DFT results

At the r²SCAN+rVV10 level, the reaction Al-O + H2 → Al-H + H-O of one molecule with one Al-O bond in a-Al<sub>3</sub>O<sub>3</sub>N (at one 1.76 Å bond picked as typical, with the attacked Al bonded to 2 O and 2 N, and the leaving O to 3 Al at angles of 93° and 137° to the bond, in the product) (remark: a learned potential made the glass; other bonds change too; the attacked bond doesn't fully break) shows a Bader charge on the attacked Al atom of 2.43 e, a Bader charge of the leaving oxygen of -1.54 e, a QTAIM charge of the molecule's attacking H atom of -0.78 e and a Bader charge on the transferred H atom of 0.63 e.

According to r2SCAN, B impurity at the fcc-Cu Σ13(320)[001] STGB (site of lowest segregation energy, one solute atom per 0.69 nm²) has a distance from the B solute to the nearest Cu atom of 2.07 angstrom, a q<sub>Bader</sub> of the B solute of -0.36 e and an atomic volume of the B solute (Voronoi) of 8.3 Å³.

At the r²SCAN-D4/SMD//B3LYP-D4 with no outer waters level, the aqueous conversion of [Sn(C2O4)2(H2O)2] (octahedral, singlet, ligand bound by 4 carboxyl O) to [Sn(C2O4)2(H2O)3] (pentagonal bipyramidal, singlet, ligand bound by 4 carboxyl O) (balanced by liquid water; ligand, in any protonation state: oxalate) (remark: not checked against measurements) shows a standard free energy change ΔG° at 25 °C of 8.0 kJ/mol.

At the DD-PBE0 on HSE06 geometries level, the S-H pair (S<sub>C</sub>–H<sub>i</sub>) in cubic diamond (C) (charge 0, spin 1/2, about Cs symmetry, nucleus: S with 1 H at 1.28 Å and 4 C at 1.71 to 1.78 Å, part of the defect and with the most spin) shows an e²Qq/h of ³³S of -9.30 MHz and a spin-up minus spin-down electron count in the atom's Voronoi cell of 0.306 electrons.

At the r²SCAN ΔSCF on HSE06 geometries level, an N atom (bonded to 3 Si at 1.72 to 1.94 Å; 2.5 Å from the defect's centre; 0.8 Å into the amorphous Si3N4 from the interface) at interstitial H (charge -1; 1.0 Å into the Si from the interface) in a stack of Si<sub>3</sub>N<sub>4</sub> film on the Si(001) substrate (remark: atoms' shifts narrowly missed their lab check; one small model of the interface) shows a ΔE<sub>B</sub>(N 1s) referenced to the average line position inside the a-Si<sub>3</sub>N<sub>4</sub> layer without the defect of -1.42 eV.

At the r²SCAN ΔSCF on r²SCAN+rVV10 geometries level, a surface Al atom (bonded to 5 O; 1.5 Å below the adsorbate-free surface's top heavy atom) beside the adsorbed product of the step BCl3 → BCl2* + Cl* on pristine (0001) facet of α-phase Al<sub>2</sub>O<sub>3</sub> (surface coverage 0.73 nm⁻²) (remark: its lab check passed, but had no case like this; its calibration, in a metal, may not carry over; the product may have lower forms) shows an Al 2p3/2 binding energy (referenced to the vacuum level of the adsorbate-free surface, calibrated to one measured line) of 78.81 eV.

At the PBEsol ΔSCF on r²SCAN+rVV10 geometries level, a surface Mo atom (bonded to O and 10 Mo, and to O of the adsorbate; 1.1 Å below the adsorbate-free surface's top heavy atom) beside reacted dicobalt hexacarbonyl tert-butylacetylene (rearranged) on 0.5 ML O(3-fold hollow)/Mo(110)-(2×1) (surface coverage 0.55 nm⁻²) (remark: its lab check passed, but had no case like this; other products may be lower) shows a Mo 3d5/2 binding energy (referenced to the Fermi level, calibrated to one measured line) of 228.21 eV and a Mo 3d5/2 BE shift from the substrate signal of 0.31 eV.

According to r²SCAN+rVV10, the etch step *RuCl + *Cl → RuCl2(g) (the Ru is an adatom, and takes Cl from the terrace) on RuAl(110) with 4.0 Cl per nm² on its terrace (lateral cell area of 1.00 nm²) (remark: not checked against measurements; its electronic state is in doubt; r2SCAN+rVV10's magnetism here may be an artefact; the product is barely a minimum) has a ΔE<sub>rxn</sub> before desorption of the products of 0.74 eV.